| formula | symmetry | case | theory | result |
|---|---|---|---|---|
| Ag5Pb2O6 | P-31m | (10-10) surface, ending in Ag3O2 over Pb and, on the other side, ending in Pb over 2 O | r²SCAN | avg. surface energy γ$_{s}$ 0.53 J m-2; mean tensile surface stress τ (in-plane average) 0.7 N/m |
| NaGaCr2O8 | C2/m | (001) surface, ending in half a plane of Na over O | r²SCAN | direction-averaged surface stress (tensile positive) -0.2 N/m |